Simulation summary

LiLa$_2$FeO$_6$ (R$\bar{3}$, No. 148), Au incorporated on the Fe sublattice, substitution level 1/4 | r2SCAN meta-GGA (remark: not the ground state) | length of lattice vector a: 5.498 Å | length of lattice vector c: 13.17 Å | average distance from the impurity site to the 6 nearest atoms: 1.977 Å | change in average atomic volume: 2.538 %
Ag$_7$Al (P$\bar{1}$, No. 2), neutral B interstitial, 24-atom simulation cell, Ag-rich chemical potentials | r2SCAN+D3(BJ) | defect formation energy: 2.24 eV